Calculated properties

Formula	Symmetry	System	Functional	Energy relative to the P63mc (form 1) phase [meV atom⁻¹]
4H-ZnS	P63mc	started as P63mc (form 2)	PBE	0.87
wurtzite SiC	-	from an initial WZ structure	PBEsol	3.89